Simulation summary

Zn2Zr4O [#12]
functional: r2SCAN
r2SCAN superconducting gap anisotropy on the Fermi surface: 47 %
intrinsic coherence length ξ0 from r²SCAN: 37 nm
clean-limit London penetration depth (r2SCAN): 73 nm
r2SCAN product λ⟨ω²⟩ of EPC constant and mean square phonon frequency: 275 meV²
Allen-Dynes logarithmic average frequency ωln calculated with the r2SCAN functional: 14.5 meV
Jd (clean limit): 51 MA/cm²